Computed values

Task: estimate the anisotropic Eliashberg theory in r2SCAN result for In<sub>4</sub>PS<sub>3</sub> in No. 139.
Answer: anisotropic Eliashberg Tc with the r2SCAN functional (incl. SOC correction, if any) 10.0 K

Task: estimate the QSGW with the vertex result for AgZnInTe3 in Cm.
Answer: QP energy gap at the vertex-corrected QSGW level 1.27 eV and smallest direct gap in vertex-corrected quasiparticle self-consistent GW 1.27 eV